Simulation summary

crystal; space group; system; functional; remark; result; expt.
monoclinic Cs₂WO₂S₂; C2/c; -0.75% isotropic strain within the (001) plane; r²SCAN; -; "a 11.92 Å; unit-cell edge length b 7.684 Å; D_calc 4.466 g cm⁻³; nearest-neighbor distance averaged over all atoms 2.268 Å; shortest center-to-vertex distance in the W coordination polyhedron 1.759 Å; distance from W to its farthest first-shell neighbor 1.759 Å"; -
tetragonal Ta₂MoNi; P4/mmm; -; PBEsol; -; lowest zone-center optical phonon frequency (negative if imaginary) 98.27 1/cm; -
tetragonal ZnAu₂Al; P4/mmm; cell parameters taken from MgAu₂Al; SCAN+rVV10; -; "DOS within ~0.2 eV of E_F 0.239 states/eV per atom; Fermi velocity averaged over the Fermi surface 12.95 10⁵ m/s"; -
tetragonal AlSb; P4₂/mnm; under uniaxial strain of -1.5% in the [110] direction; HSE06; -; calculated electronic band gap 1.23 eV; unstrained AlSb (zincblende, F-43m): band gap 1.58 eV (300 K)
In2Al2PSb3; R3m; -1% biaxial strain in the (0001) plane; PET-OMat-S (machine-learned potential); -; V/N 30.2 Å³/atom; -
monoclinic ordered Mg₀.₅Zn₀.₅S₀.₇₅Se₀.₂₅; Pm; under uniaxial strain of +1.6% in the [010] direction; r²SCAN; -; calculated electronic band gap 2.90 eV; -
tetragonal GdVO₄; P4/nbm; -; PBEsol+SOC; -; magnetic moment 1.16 μB per atom; -
tetragonal Ti₃Zn₂Al; P4/mmm; -; SevenNet-0 (machine-learned potential); -; bulk modulus 125 GPa; -
NiCu; Amm2; -; r²SCAN; -; ΔE_f 0.07 eV per atom; -
tetragonal Ca₂AgInTe₄; I-42m; -; r²SCAN+D4; doubtful; hole effective mass m_h* harmonically averaged over directions 1.749 m_e; -
trigonal ZrSnPtS₆; P3m1; [11-20]–[1-100] shear strain: +0.75%; DD-RSH-CAM; -; calculated electronic band gap 1.32 eV; -
Zn2VO4; Fd-3m; -; r²SCAN; doubtful: the run may have ended in a false, metastable or unconverged electronic or spin state; highest Γ-point phonon frequency of the simulation cell 738.5 1/cm; -
HfCuAl2; P4/mmm; -; revTPSS; -; "DOS within ~0.2 eV of E_F 0.353 states/eV per atom; Fermi velocity averaged over the Fermi surface 6.265 10⁵ m/s"; -
In2BN2P; Imm2; -; PET-OMat-S (machine-learned potential); -; lowest zone-center optical phonon frequency (negative if imaginary) 106.1 1/cm; -
orthorhombic Mg₃SSe₂; Immm; +2% isotropic strain within the (001) plane; HSE06+BSE; -; refractive index at 589 nm including excitonic effects 2.656; -
tetragonal CdSe; P4₂/mnm; [110]–[001] shear strain: +1.2%; MACE-MPA-0 (machine-learned potential); without LO-TO splitting; highest optical phonon frequency at Γ 178 1/cm; -